DFT results

N on Ge's site near the interface of pseudomorphic Si0.5Ge0.5 on Si(001), Si0.5Ge0.5 side of interface 1, d = 3.1 Å by TASK (remark: one site in one model; one charge is only metastable; the same calculation in HSE06 missed its lab check) -> (+1/0) charge transition level above the VBM of Si0.5Ge0.5 -0.28 eV
a Ge vacancy near the interface of SiO2 on Si0.5Ge0.5(001) strained to Si, 9.1 Å into the Si0.5Ge0.5 from interface 2, at a site bonded to 2 Ge + 2 Si by HISS (remark: one site in one model; one charge is only metastable; a nearby site is lower; a lower state of another sort isn't counted; not converged with the cell's size; the same calculation in HSE06 missed its lab check) -> (-2/-3) charge transition level above the VBM of Si0.5Ge0.5 1.24 eV